PET-OMat-S+D3(BJ) (machine-learned potential) gives Sc3InN4 in Pmmm (-2.4% biaxial strain in the (010) plane) (remark: without LO-TO splitting) a maximum zone-center phonon frequency (no LO-TO splitting) of 649 cm-1.

HSE06+BSE predicts that Sc2GaN3 in Immm has a refractive index at 589 nm including excitonic effects of 3.138.

MACE-MPA-0 (machine-learned potential) predicts that TaLaBa2O6 in R-3 (+1.2% (10-10) biaxial strain) has a V/N of 17 A^3/atom.

r²SCAN+D3(BJ) gives CsSiS3 in P-1 an effective mass of electrons of 0.96 m_0.

DFT (r2SCAN) predicts that CdSiAs2 in I-42d (on the lattice of ZnSiAs2) has a mean distance to the closest neighbouring atom of 2.351 Å and an average distance from the Cd site to its 4 nearest neighbors of 2.539 Å.

PET-OMAD-S+D3(BJ) (machine-learned potential) predicts that N in C2/c (-2% strain applied along the [001] axis) (remark: doubtful: it relaxed to a cell whose proportions differ from the given one's by over 8%) has a V/N of 23 A^3/atom.

DFT-PBEsol gives MoBiN3 in Cmcm (remark: without LO-TO splitting) a maximum zone-center phonon frequency (no LO-TO splitting) of 865 cm-1.

DFT (r2SCAN) predicts that Ti2SiMoC4 in P3m1 has an a of 3.233 Å, a unit-cell parameter c of 10.88 Å, a mass density of 4.518 g cm⁻³ and a mean distance to the closest neighbouring atom of 1.972 Å.